Simulation summary

Task: estimate the DFT (r2SCAN) result for Nb6RhTa3 (P21/m, #11).
Answer: electrons per atom (filled shells, Ta 5d) 3.9, band centre from the Fermi level (filled shells, Ta 5d) -1.76 eV, electrons per atom (filled shells, Nb 4d) 4.2, band centre from the Fermi level (filled shells, Nb 4d) -1.88 eV, electrons per atom (filled shells, Rh 4d) 8.2 and band centre from the Fermi level (filled shells, Rh 4d) -3.28 eV